DFT results

We ran MS0 on BaVAsO6 in P-31c and found that its electron effective mass is 1.11 electron masses.
When LaPd3 in P63/mmc is calculated with PBEsol (remark: without LO-TO splitting), the highest zone-center phonon is 167 cm⁻¹.
When Sn2Cd2Se3Te in C2/m is calculated with PBEsol, the lowest optical phonon at the zone centre (negative if imaginary) is 50.68 cm⁻¹.
We ran MACE-MPA-0 (machine-learned potential) on Y2CoIr2Au in C2/m and found that its lowest optical phonon at the zone centre (negative if imaginary) is 54.78 cm⁻¹.
When HfWAg in P4/nmm is calculated with r2SCAN, the density is 14.56 g/cm³, the mean distance to the nearest neighbour is 2.819 Å, the lattice constant a is 3.301 Å, the lattice constant c is 9.843 Å and the mean distance from the W site to its 14 nearest neighbours is 3.027 Å.
We ran HSEsol on Zr2RuGe2 in P4/mbm (+0.5% uniaxial strain along [110]) and found that its density of states within about 0.2 eV of the Fermi level is 0.231 states/eV per atom, its energy relative to the unstrained cell is 0.383 meV/atom and its uniaxial stress, positive in tension is 1.475 GPa.
When BaZnSb2 in P4/nmm is calculated with MS-B86bl, the density of states within about 0.2 eV of the Fermi level is 0.166 states/eV per atom.
We ran HSE06 on Ti4CoCu8Al3 in P4/mmm (remark: doubtful: the cells may be in different spin or electronic states, so their differences needn't come from the stated change) and found that its magnetic moment is 0.36 μB per atom.